First-principles data

Calculations on Li2AgSb (lithium silver antimonide) (F-43m) with DFT (r2SCAN) yield a C11 of 59.5 GPa, a C12 of 45.8 GPa and a C44 of 52.1 GPa.